First-principles data

crystal; functional; remark; interatomic distance across the former N–N bond in the product [Å]; bond order (Mayer) of the cleaved nitrogen–nitrogen bond in the reaction product; Pt–N internuclear separation for the product's new bond [Å]; Mayer bond order (MBO) of the newly formed Pt–N bond in the product; q_Hirshfeld(Pt) in the product [e]
the gas-phase oxidative addition Pt(CH2CHCH2)2 + N2H4 → Pt(CH2CHCH2)2(NH2)2; ωB97X-D3(BJ); a species has a lower, rearranged form; 2.93; 0.00; 2.06; 0.85; 0.57